Simulation summary

1. N dangling bond (backed by two Si) with added H near the interface of SiO2 on Si3N4 (model 2), 1.2 Å from interface 2 on the amorphous Si₃N₄ side: HISS (remark: one site in one model; one charge is only metastable; the glass itself may hold the carrier; a lower structure may be missing; the same calculation in HSE06 missed its lab check) thermodynamic transition level ε(+2/0) relative to the valence band maximum of amorphous Si₃N₄ -0.26 eV